{"compound": "In2GaAlO6", "space_group": "Cm", "method": "PBE", "remark": "doubtful: the cell and its end members may not have kept one structure", "energy of mixing from Ga3AlO6 and In3AlO6 in the Cm structure [meV/atom]": 20.40}
{"compound": "InGa2AlO6", "space_group": "Cm", "method": "LAK", "remark": "doubtful: it includes the strain energy of another functional's geometry", "energy of mixing from Ga3AlO6 and In3AlO6 in the Cm structure [meV/atom]": -14.44}